Calculated properties

Within LAK on r2SCAN geometries, a Zn atom (neighbours O at 1.86, 1.87 and 1.97 Å; nearest metal Zn at 2.91 Å; 2.49 Å from the defect) at an O vacancy (charge +2; the missing O was bonded to 4 Zn; nearest metals Zn at 1.9 Å, Zn at 2.2 Å, Zn at 2.5 Å, Zn at 2.5 Å and Zn at 3.3 Å) in amorphous In-Zn oxide (In:Zn = 1:5) (remark: such values missed their lab check; a learned potential made the glass) is found to have a quadrupole coupling C_Q of ⁶⁷Zn of 52.6 MHz and a field-gradient asymmetry η of 0.48.
Within HSE06 on r2SCAN geometries, a Zn atom (bonded to 4 O; 3.57 Å from the defect) at interstitial H (charge -1; as a hydroxyl; nearest metals Zn at 2.4 Å, Zn at 2.5 Å, Zn at 2.5 Å, Zn at 2.6 Å and In at 3.0 Å) in amorphous In-Zn mixed oxide with a molar In-to-Zn ratio of 2:1 (remark: such values missed their lab check; a learned potential made the glass; it may ionize in a larger cell; metals trap two of the electrons, and in HSE06 such forms are almost never as stable as charge +1) is found to have a quadrupole coupling C_Q of ⁶⁷Zn of 22.9 MHz.
Within r2SCAN with semicore states, a Zn atom (bonded to 4 O at 1.87 to 2.08 Å) in amorphous Ga-Zn mixed oxide with a molar Ga-to-Zn ratio of 1:5 (pristine structure from quench run 4) (remark: such values missed their lab check; a learned potential made the glass) is found to have a quadrupole coupling C_Q of ⁶⁷Zn of -28.0 MHz.
A Zn atom (bonded to 4 O; 2.43 Å from the defect) at an O vacancy holding one H (charge -1; as H on metal; the missing O was bonded to 2 In, 1 Ga and 1 Zn; nearest metals In at 1.7 Å, Ga at 2.0 Å, In at 2.4 Å, Zn at 2.7 Å and Zn at 3.4 Å) in amorphous InGaZnO4 of low density (4.75 g/cm³) was studied in LAK on r2SCAN geometries (remark: such values missed their lab check; a learned potential made the glass; it may ionize in a larger cell; metals trap two of the electrons, and in HSE06 such forms are almost never as stable as charge +1), where its quadrupole coupling C_Q of ⁶⁷Zn equals 25.9 MHz.